EuPd2Bi2 (P4/nmm) by r2SCAN+rVV10 => density 10.6 g/cm³
Er5Co2Te2 (Cmcm) by DFT (r2SCAN) => Curie temperature without 4f moments 150 K, mean field temperature without 4f moments 318 K, Curie Weiss temperature without 4f moments 318 K, magnon bandwidth 348 meV
C8H10Li4O13 (C2221) by r2SCAN+rVV10 => distance to the next valence band 0.00 eV
C28H22Ag2Cl2O8 (No. 2) by r2SCAN+rVV10 => nearest neighbours (H–C) 1.08 Å, nearest neighbours (C–C) 1.36 Å, nearest neighbours (O–Cl) 1.44 Å, nearest neighbours (Ag–O) 2.36 Å
Sm2Co5Ga2 (No. 166) by DFT (r2SCAN) => volume 15.4 Å³/atom
VWCr (No. 107) by DFT (r2SCAN) (remark: metallic, and in good metals electrons carry most of the heat) => bulk over shear modulus 2.40, longitudinal sound speed 5.90 km/s, transverse sound speed 3.05 km/s, mean sound speed 3.42 km/s, Debye temperature 428 K, minimum lattice thermal conductivity 1.2 W/(m K)
Mg2Ti3O8 (P63mc) by hybrid DFT (HSE06) => theoretical band gap 4.39 eV
C17H12ClNO2 (P-1) by r2SCAN + spin-orbit coupling => valence spin splitting 0.00 meV, valence spin splitting coefficient α 0.00 eV Å, conduction spin splitting 0.00 meV, conduction spin splitting coefficient α 0.00 eV Å
LaY2As3 (No. 164) by r2SCAN+rVV10 => mean Bader basin volume (La) 22.2 Å³, mean Bader basin volume (Y) 15.8 Å³, mean Bader basin volume (As) 34.2 Å³
Zr5Pb3O (No. 193) by DFT (r2SCAN) => shear modulus 48.7 GPa, Young's modulus 129 GPa, Poisson ratio 0.32, density 9.84 g/cm³, hydrostatic bulk modulus 119 GPa, universal anisotropy index 0.32
Ca3Bi2Sb (P63/mcm) by r2SCAN+rVV10 => reflectance (450 nm) 41 %, reflectance (550 nm) 34 %, reflectance (633 nm) 48 %, reflectance (650 nm) 48 %
MgZn6Ga12 (No. 148) by DFT (r2SCAN) => quadrupole coupling size (Zn) 6.25 MHz, highest NQR line (Zn) 1.66 MHz